{"compound": "PdCu3N", "space_group": "Pm-3m", "method": "r²SCAN", "mean atomic volume [Å³/atom]": 11.3}
{"compound": "Cr2VO6", "space_group": "P4_2/mnm, No. 136", "method": "r²SCAN+U", "mean atomic volume [Å³/atom]": 9.6}